DFT results

[r2SCAN] In4Ga2P3As3 (P1): a-axis lattice constant = 4.143 Å, lattice parameter b = 7.188 Å, cell length c = 10.97 Å
[PBE] SiS2, (110) film, about 14 Å thick: a-axis lattice constant = 7.991 Å, lattice parameter b = 8.715 Å, mean nearest-neighbor separation = 2.110 Å, thickness between the outermost atoms = 13.83 Å